With PET-OMAD-S (machine-learned potential), we obtain for ScB3N4 (C2/m) (remark: doubtful: it includes the strain energy of another functional's geometry) a formation enthalpy of -1.05 eV atom⁻¹.
With GGA-PBEsol, we obtain for Li6SbBi (R-3m) a formation enthalpy of -0.61 eV atom⁻¹.
With GGA-PBE, we obtain for Cs3Cl2Br (P-3m1) a formation enthalpy of -1.91 eV atom⁻¹.
Experimentally, RbH2PO4 (I-42d) has a formation enthalpy of -1569.7 kJ/mol (298 K). Calculations on monoclinic RbH2PO4 (P2_1/c) with r²SCAN yield a formation enthalpy of -1.95 eV atom⁻¹.
Calculations on Sn5Si2C (P3m1) with GGA-PBEsol yield a formation enthalpy of 0.62 eV atom⁻¹.
Calculations on Hf2Ti3TaN6 (Cm) with SevenNet-0 (machine-learned potential) yield a formation enthalpy of -1.68 eV atom⁻¹.
With GGA-PBE, we obtain for Ni4Cu3Al11 (Amm2) a formation enthalpy of -0.32 eV atom⁻¹.
Calculations on Pb2Mg3As2O2 (I4/mmm) with MACE-MPA-0 (machine-learned potential) yield a formation enthalpy of -1.00 eV atom⁻¹.
Calculations on Hg2Sb2Te5 (P-3m1) (P-3m1 order with 43% unlike pairs) with r²SCAN (remark: doubtful: it includes the strain energy of another functional's geometry) yield a formation enthalpy of -0.05 eV atom⁻¹.
With GGA-PBE, we obtain for Chevrel-phase Mo6PbS8 a formation enthalpy of -0.68 eV atom⁻¹.
Calculations on Pt6Ge2Si (P-62m) with GGA-PBE yield a formation enthalpy of -0.41 eV atom⁻¹.
With PBEsol+D3, we obtain for AgGaSeTe (I2_12_12_1) a formation enthalpy of -0.26 eV atom⁻¹.
Calculations on CoBC (P-6m2) with GGA-PBE yield a formation enthalpy of 0.29 eV atom⁻¹.
With SevenNet-l3i5 (machine-learned potential), we obtain for Ta2Nb2TiN5 (C2/m) a formation enthalpy of -1.11 eV atom⁻¹.
With MACE-MPA-0 (machine-learned potential), we obtain for Cs3NbO8 (I-42m) a formation enthalpy of -1.54 eV atom⁻¹.
With PET-OMat-S (machine-learned potential), we obtain for ordered Ta0.25Nb0.75Se2 (P3m1) (remark: doubtful: it includes the strain energy of another functional's geometry) a formation enthalpy of -0.81 eV atom⁻¹.
Calculations on LiVF5 (C2/c) with PBE+U yield a formation enthalpy of -3.12 eV atom⁻¹.
With SCAN, we obtain for BaGeCO (P3m1) (remark: doubtful: it includes the strain energy of another functional's geometry) a formation enthalpy of -0.67 eV atom⁻¹.
Calculations on InGaSe3 (P63/mmc) with SevenNet-0 (machine-learned potential) yield a formation enthalpy of -0.42 eV atom⁻¹.
Calculations on PbSnO3 (Amm2) with SevenNet-l3i5 (machine-learned potential) yield a formation enthalpy of -1.37 eV atom⁻¹.
With BLYP, we obtain for ordered Ta0.5Nb0.5Bi (Imm2) (remark: doubtful: it includes the strain energy of another functional's geometry) a formation enthalpy of 0.61 eV atom⁻¹.
With WC, we obtain for ordered Ga0.25Al0.75N (Cm) (Cm ordering, 46% unlike pairs) (remark: doubtful: it includes the strain energy of another functional's geometry) a formation enthalpy of -1.42 eV atom⁻¹.
Calculations on ScTaCl8 (P2) with GGA-PBE (remark: doubtful: it includes the strain energy of another functional's geometry) yield a formation enthalpy of -1.70 eV atom⁻¹.
With GGA-PBEsol, we obtain for Co2InSb (P2_1) (remark: doubtful: it includes the strain energy of another functional's geometry) a formation enthalpy of 0.28 eV atom⁻¹.